Computed values

α-quartz SiO₂ (space group P3₂21), Liᵢ–Al_Si center, charge -1, spin 1/2, about C1 symmetry, nucleus: O with 2 Si at 1.60 to 1.67 Å, 1.67 Å from the atom with the most spin | r²SCAN on HSE06 geometries (remark: this charge is never the stable one; in a test radical the isotropic part was over 25% off the all-electron value) | isotropic ¹⁷O hyperfine coupling a: -103 MHz | axial ¹⁷O hyperfine coupling b (A∥ = a + 2b): -15.0 MHz